First-principles data

compound, system, method, length of the new Cl-Zr bond in the product [Å]
(100) surface of β-ZrF₄, "ligand transfer F* + TiCl4 → Cl* + TiFCl3, which hands Cl to a top Zr atom (originally bonded to 6 F; already with 1 Cl in place of as many F), surface unit cell of 1.54 nm²", r²SCAN+rVV10, 2.44